Calculated properties

IrSb (P63/mmc, #194) was studied in r²SCAN, where its calculated band gap including spin-orbit coupling equals 0.00 eV.
Within r²SCAN, Au2NiZr6 (P-62m, #189) is found to have a calculated band gap including spin-orbit coupling of 0.00 eV.
Tl3Cu2SnBr9 (P-3m1) was studied in r²SCAN+rVV10, where its calculated band gap including spin-orbit coupling equals 0.00 eV.
Within r²SCAN, Cu4Pt7Rh (P-3m1, #164) is found to have a calculated band gap including spin-orbit coupling of 0.00 eV.
PtRhFe (Cmcm, #63) was studied in r²SCAN, where its calculated band gap including spin-orbit coupling equals 0.00 eV.
Within HSE06, Pt6SnTe2 (I4mm) is found to have a calculated band gap including spin-orbit coupling of 0.00 eV.
Within HSE06, Ba4AsI2Cl (P2/m, #10) is found to have a calculated band gap including spin-orbit coupling of 0.00 eV.
Al6Hf2Sc (P6/mmm, #191) was studied in r²SCAN, where its calculated band gap including spin-orbit coupling equals 0.00 eV.
Within r²SCAN, AlPtTi (P63/mmc, #194) is found to have a calculated band gap including spin-orbit coupling of 0.00 eV.
Within HSE06, AuZr2Sb3 (P-4m2, #115) is found to have a calculated band gap including spin-orbit coupling of 0.00 eV.
Cu3Au-type InPt3 was studied in r²SCAN, where its calculated band gap including spin-orbit coupling equals 0.00 eV. Measurements on it find a band gap of 0 eV (Cu3Au type, a metal, no gap).
Within r²SCAN, Ga3Cm(BO3)4 (R32, #155) is found to have a calculated band gap including spin-orbit coupling of 3.77 eV.
Within r²SCAN, Pt2RhB (Pmmn, #59) is found to have a calculated band gap including spin-orbit coupling of 0.00 eV.
Within r²SCAN+rVV10, Zr2Te3 (C2/c, #15) is found to have a calculated band gap including spin-orbit coupling of 0.00 eV.
Within r²SCAN, IrRh5Mg6 (Immm, #71) is found to have a calculated band gap including spin-orbit coupling of 0.00 eV.
La4B2CI5 (C2/m) was studied in HSE06, where its calculated band gap including spin-orbit coupling equals 0.00 eV.
Ca3Au2Al4 (C2/m) was studied in r²SCAN, where its calculated band gap including spin-orbit coupling equals 0.00 eV.
ScFe4Sn (F-43m) was studied in r²SCAN, where its calculated band gap including spin-orbit coupling equals 0.00 eV.
La3BiSe2 (P-3m1) was studied in r²SCAN+rVV10, where its calculated band gap including spin-orbit coupling equals 0.00 eV.
Within r²SCAN, PtIr2Ni (I-4m2, #119) is found to have a calculated band gap including spin-orbit coupling of 0.00 eV.
Within r²SCAN+rVV10, Al2Ba2Sb3 (C2/m, #12) is found to have a calculated band gap including spin-orbit coupling of 0.00 eV.
Ta10CoBa4O30 (Imm2, #44) was studied in r²SCAN+U, where its calculated band gap including spin-orbit coupling equals 2.91 eV.
HfU2Na2Te6 (C2/m, #12) was studied in r²SCAN+rVV10, where its calculated band gap including spin-orbit coupling equals 0.00 eV.
Within r²SCAN, WSc6Te2 (P-62m, #189) is found to have a calculated band gap including spin-orbit coupling of 0.00 eV.